{"formula": "SrAuSn2Si", "sg": "I4mm", "xc": "PET-OMat-S (machine-learned potential)", "polycrystalline shear modulus in the Voigt-Reuss-Hill approximation [GPa]": 15.44, "Young's modulus (Voigt–Reuss–Hill average) [GPa]": 42.50, "stiffness matrix element C11 [GPa]": 71.41, "stiffness matrix element C12 [GPa]": 63.14, "stiffness matrix element C13 [GPa]": 39.00, "stiffness matrix element C33 [GPa]": 89.27}